DFT results

Calculations on CH3C(CH3)CH3 adsorbed on Ru(0001) with rev-vdW-DF2 yield a minimum adsorbate–surface C–Ru distance of 2.17 Å and a max. C-C bond length (adsorbate) of 1.53 Å. Calculations on cleavage on the (100) plane of RuAl (Pm-3m) (cut between atomic planes 1.49 Å apart, with Ru outermost on one side and Al on the other) with r²SCAN (remark: r2SCAN probably overstates the clean faces' magnetism) yield a largest local moment μ_max for a cleavage gap opened by 2.6 Å without relaxation of 1.21 μ_B, a largest local moment μ_max for a cleavage gap opened by 3.6 Å without relaxation of 1.19 μ_B and a maximum local magnetic moment at large rigid separation of 1.15 μ_B. Calculations on an O atom (bonded to 2 In and 2 Zn; 3.73 Å from the defect) at interstitial H (charge -1; as H on metal; nearest metals In at 1.7 Å, Ga at 1.9 Å, Zn at 2.9 Å, Ga at 3.0 Å and Ga at 3.2 Å) in amorphous mixed oxide of indium, gallium and zinc in the atomic proportions 3:1:2 with LAK on r2SCAN geometries (remark: such values missed their lab check; a learned potential made the glass; usually not the lowest form at this charge; the sign means little, as η is near 1) yield a nuclear quadrupole coupling constant C_Q of ¹⁷O of 1.82 MHz. Calculations on an O atom (bonded to 1 In, 1 Ga and 2 Zn; 2.78 Å from the defect) at an O vacancy (charge 0; the missing O was bonded to 2 In, 1 Ga and 1 Zn; nearest metals Ga at 1.7 Å, Zn at 1.7 Å, In at 2.5 Å, In at 3.0 Å and Ga at 3.5 Å) in amorphous mixed oxide of indium, gallium and zinc in the atomic proportions 5:1:3 with HSE06 on r2SCAN geometries (remark: such values missed their lab check; a learned potential made the glass) yield a nuclear quadrupole coupling constant C_Q of ¹⁷O of -2.89 MHz. Calculations on an O atom (neighbours Ga at 1.85 Å (which has 4 O), Ga at 1.86 Å (4 O), Zn at 2.00 Å (4 O); 2.83 Å from the defect) at an O vacancy (charge +2; the missing O was bonded to 1 In and 2 Ga; nearest metals In at 2.1 Å, Ga at 2.6 Å, Ga at 2.7 Å, Ga at 2.8 Å and Zn at 3.0 Å) in InGaZnO4 in the amorphous state (1 eV broadening, energy scale calibrated to ZnO's measured peak) with r2SCAN with half a core hole (remark: not checked against measurements; a learned potential made the glass; includes a lasting rearrangement of the glass) yield a maximum cross-section σ_max of the 1st of 4 O K-edge absorption peaks of 1.24 Mb, an O K-edge XAS intensity at the top of peak 2 of 4 (as a cross section) of 1.27 Mb, a σ_peak (O K-edge XAS, peak 3 of 4) of 0.73 Mb and an O K-edge XAS peak cross-section (peak 4 of 4) of 0.48 Mb. Calculations on rock salt Al0.67Sc0.33N with Gd on 8.33% of the cation sites (stress-free, one quasi-random Al28Sc16Gd4N48 cell) with GGA-PBEsol (remark: not checked against measurements) yield an a of 4.309 Å. With r2SCAN+rVV10//rev-vdW-DF2, we obtain for CH3N(CH2)CHCHN(CH3)CH3_ad → CH3N(CH2)CHCHN(CH2)CH3_ad + H_ad on δ-Ni2Si (100) (Ni-terminated, axes b < a < c) (remark: the same calculation in rev-vdW-DF2 missed its lab check) an Ea from the adsorbed reactant of 0.58 eV. Calculations on the +2 charge state of a peroxide created by self-trapping of holes in a-In-Ga-O (In-to-Ga ratio of 1 to 1) (on atoms within a few Å of an O site at the top of the valence band, originally bonded to Ga at 1.85 Å, In at 2.06 Å, In at 2.16 Å) with DD-PBE0 (remark: a learned potential made the glass; not checked against measurements, and a related check on crystals missed; a single hole may be bound too weakly; one site in one model) yield an effective electron–electron correlation energy U of -0.69 eV. With rev-vdW-DF2//r2SCAN+rVV10, we obtain for the reaction Hf* + F* + HI(g) → HfI* + HF(g) at the added Hf atom (originally bonded to 6 F) on (100) HfF4 with one additional HfF4 unit (1.52 nm² cell) (remark: not checked against measurements) a reaction energy of ligand uptake of 0.36 eV. Calculations on the HF-induced splitting of the Si–N bond in a water-solvated silicon nitride cluster (Si(OH)3-NHSiF3) (3 further explicit waters, etchant at 1 mol/L, associative path) with LC-ωPBE-D3(BJ)/SMD//B3LYP-D4 (remark: this method missed its lab check; ωB97M-V's Si-N barriers are far below those from measured etch rates) yield a Gibbs free energy of activation ΔG‡ at 25 °C for the greatest climb from the reactants or any previously reached minimum of 59.4 kJ mol⁻¹ and a log10 of the pseudo-first-order Eyring rate constant per bond in s⁻¹ at 25 °C and 1 mol/L etchant of 2.4. With LAK + defect scattering theory, we obtain for the point defect Cl_{i} in Al3Sc (Pm-3m, no. 221) (remark: not checked against measurements; a host atom left its site as it relaxed) a dρ_0/dc (c → 0) of 24.0 μΩ cm per at.%. Calculations on an inhibitor layer of CF3COOH (bound by CF3COOH → C2OF3* + O* + ½ H2) on Mo(110) (clean surface) (1.54 nm² cell) with RPBE//r2SCAN+rVV10 (remark: r2SCAN+rVV10 missed its lab check on layers' densities and losses; the first product reacted further) yield a reaction energy per newly adsorbed molecule as the surface density rises from 3.9 to 4.6 molecules/nm² of 0.92 eV. With rev-vdW-DF2, we obtain for a layer of atomically adsorbed I on the (010) facet of ScSi terminated by scandium and silicon (indexed with c < a < b) (1.16 nm² cell) (remark: not checked against measurements; at best metastable in rev-vdW-DF2; a forced packing, past saturation; the program warned about an electronic state) a mean energy of formation per adsorbate from I2(g) at 7.7 per nm² of -1.84 eV. Calculations on H interstitial in amorphous In-Ga-Zn-O (In:Ga:Zn = 3:1:1) (mean over samples) with r2SCAN + transition-state theory (remark: a learned potential made the glass; the activation energy is too high, to judge by measurements) yield a log10 of the defect diffusivity in cm²/s, charge +1, 100 °C of -18.7, a log10 of the defect diffusivity in cm²/s, charge +1, 200 °C of -15.0, a log10 of the defect diffusivity in cm²/s, charge +1, 300 °C of -12.6 and a log10 of the defect diffusivity in cm²/s, charge +1, 400 °C of -11.0. With r2SCAN+rVV10//rev-vdW-DF2, we obtain for CHNH(a) → CNH(a) + H(a) on the Ni(111) facet (remark: not checked against measurements) a reaction energy with each species adsorbed separately of 0.00 eV. Calculations on the reaction P (adatom) + As (top layer) → P (top layer) + As (adatom) (an adatom's exchange into the top layer) on bare InAs(110) surface (1.57 nm² cell) with r2SCAN+rVV10 (remark: not checked against measurements; a lower path may exist) yield a ΔE‡ of 0.53 eV, a reverse activation energy of 0.53 eV and a max(Ej − Ei) over all states i and later states j of the reaction path of 0.53 eV. With r²SCAN, we obtain for an In atom (bonded to 5 O; to 6 O without the defect; 2.51 Å from the defect) at an O vacancy holding one H (charge +1; as H on metal; the missing O was bonded to 1 In and 2 Zn; nearest metals Zn at 2.0 Å, Zn at 2.2 Å, In at 2.5 Å, Zn at 3.0 Å and In at 3.1 Å) in amorphous mixed oxide of indium, gallium and zinc in the atomic proportions 2:1:3 (remark: not checked against measurements; a learned potential made the glass; without the cell's charged background, about 0.2 eV higher per unit of positive charge; with the core hole its sign may differ) an initial-state In 1s core-level binding energy shift relative to the In average in the defect-free film of 0.21 eV and an initial-state chemical shift of the In 1s XPS binding energy from the same atom's defect-free value of -0.07 eV. With rev-vdW-DF2, we obtain for CNH(a) → CN(a) + H(a) on the Si-terminated (111) face of TiSi2, Strukturbericht C54 (remark: not checked against measurements; the surface itself rearranges) a reaction energy with each species adsorbed separately of -0.01 eV. Calculations on the aqueous cleavage of the Ge-Ge bond of GeH2(GeH3)-GeH3 (a cluster model of germanium) by HF with HCl (3 further explicit waters, etchant at 1 mol/L, its parts already together, an alternative to the lowest path found, dissociative path) with r2SCAN-D4/SMD//B3LYP-D4 (remark: this method missed its lab check; rough, as a constrained structure stands in for a saddle; ωB97M-V's barriers for Ge and SiGe are far above those from measured etch rates) yield a Gibbs free energy of activation ΔG‡ at 25 °C for the greatest climb from the reactants or any previously reached minimum of 166.5 kJ mol⁻¹. With transition-state theory on rev-vdW-DF2//r2SCAN+rVV10, we obtain for the reaction B(CH3)3(g) → B(CH3)2* + CH3* (dissociative adsorption) at two neighbouring rebonded atoms at a step's foot (bare Si and bare Si) on otherwise hydrogen-terminated Si(001) 2x1 surface with rebonded SB-type steps (4.73 nm² cell) (remark: r2SCAN+rVV10 missed its lab check on barriers) a decadic logarithm of the rate per available site in 1/s, from the gas phase over the barrier, at 1 Torr and 400 °C of 3.7, a decadic logarithm of the rate per available site in 1/s, from the gas phase over the barrier, at 1 Torr and 600 °C of 2.9, a decadic logarithm of the rate per available site in 1/s, from the gas phase over the barrier, at 1 Torr and 800 °C of 2.5, a decadic logarithm of the rate per available site in 1/s, from the gas phase over the barrier, at 1 Torr and 1000 °C of 2.2, a log10[k(400 °C)/s⁻¹], starting from the adsorbed state of 10.4 and a log10[k(600 °C)/s⁻¹], starting from the adsorbed state of 10.9. With ωB97M-V//PBE0-D3(BJ), we obtain for the gas-phase reaction SnH3(OEt) → SnH2 + EtOH (remark: not checked against measurements) a molar enthalpy of reaction, Δ_rH_m, at 298 K of 92.4 kJ mol⁻¹, a Gibbs free energy of reaction at 298 K and 1 bar of 48 kJ mol⁻¹, a Gibbs free energy of reaction at 500 K and 1 bar of 16 kJ mol⁻¹ and a Gibbs free energy of reaction at 700 K and 1 bar of -15 kJ mol⁻¹. With RPBE on r2SCAN+rVV10 geometries, we obtain for single Co atom on suspended pristine graphene, 4% biaxial tension applied (remark: not checked against measurements) an Eb for penetration through the sheet, from the landing site of 4.97 eV. Calculations on the CoSi2(110) slab with one P atom substituted at the Si site 1.9 Å below its Co/Si-terminated surface with r2SCAN+rVV10 on rescaled rev-vdW-DF2 geometries (remark: the same calculation in rev-vdW-DF2 missed its lab check on pure metals) yield an energy change on replacing one silicon atom with phosphorus drawn from gaseous PH3 less 3/2 H2, the removed atom going to solid silicon of -0.04 eV and a segregation energy relative to the equivalent site 3.8 Å below the surface (negative if this site is favored) of 0.08 eV. With B3LYP-D4/C-PCM, we obtain for the second intermediate in the aqueous cleavage of the Si-N bond of Si(NHSiH3)2F-NHSiH3 (a cluster model of silicon nitride) by HF with HCl (3 further explicit waters, etchant at 1 mol/L, its parts already together, associative path; at this point: adduct) a silicon–nitrogen separation along the bond to the leaving group of 1.843 Å.